DFT (r2SCAN) run on (001)-oriented NiO2Pb surface in Imma finished: adsorption energy of H2O by the try's functional = -0.48 eV
DFT (r2SCAN) run on (310)-oriented CrF12LiMg4 surface in P21212 finished: adsorption energy of H2O by the try's functional = -1.79 eV
DFT (r2SCAN) run on Li2Al2TiSi3O12 in P21, (001) surface finished: adsorption energy of H2O by the try's functional = -0.47 eV
r²SCAN+rVV10 run on (103)-oriented HfO6Ti2 surface in I41/amd finished: adsorption energy of H2O by the try's functional = -1.22 eV
DFT (r2SCAN) run on (100)-oriented GeMgO3 surface in C2/m finished: adsorption energy of H2O by the try's functional = -0.82 eV
DFT (r2SCAN) run on Y4Si2O7S3 in I41/amd, (001) surface finished: adsorption energy of H2O by the try's functional = -1.16 eV
DFT (r2SCAN) run on (001)-oriented Cs2Ge4O15Rb2Ta2 surface in C2 finished: adsorption energy of H2O by the try's functional = -0.72 eV
r²SCAN+rVV10 run on (0001)-oriented CsGe9Ni27Te18 surface in P-6m2 finished: adsorption energy of H2O by the try's functional = -0.60 eV
r²SCAN+rVV10 run on (010)-oriented AgCsHg2Si2Te6 surface in P-1 finished: adsorption energy of H2O by the try's functional = -0.47 eV